First-principles data

formula	symmetry	case	method	atomic volume [Å3/atom]
Al$_{7}$GaN$_{8}$	P3m1	-	PBEsol	10.6
Ga$_{2}$VMg	P-43m	-	PBE	17.8
Ti$_{3}$HfO$_{8}$	R-3m	-	MACE-MPA-0 (machine-learned potential)	9.8
ScTaO4	Cmc21	at 15 GPa	SevenNet-l3i5 (machine-learned potential)	11.6
ZnMg$_{3}$O$_{4}$	Pm-3m	-	PBE	9.8
Sn$_{5}$S$_{2}$Se$_{2}$Te	Imm2	-	PET-OMat-S (machine-learned potential)	28.0
W$_{4}$Se$_{5}$Te$_{3}$	Cm	(100) in-plane biaxial strain of +1.6%	PBE+D3(BJ)	22.1
WCoP	Pnma	+1% [010] uniaxial strain	PW91	12.4
TaMoN2I2	P-6m2	-	PBE+D3(BJ)	17.0
Ag3LiZn2S4	Imm2	at 5 GPa	CHGNet 0.3.0+D3(BJ) (machine-learned potential)	17.1
CuSn$_{5}$O$_{6}$	P4mm	under 4 GPa	r²SCAN+D3(BJ)	15.3
In$_{2}$Pd$_{3}$PCl	R3m	under 7.5 GPa	SevenNet-l3i5 (machine-learned potential)	17.7